Simulation summary

compound	functional	trap depth Et for the first electron [eV]	optical ionization energy of the first trapped electron [eV]	binding energy (BE) [eV]
threefold-coordinated F adjacent to Si in polar HfO2 at Δμ(O) = −4.5 eV	VASP (PBEsol, Makov-Payne)	0.544	2.37	0.195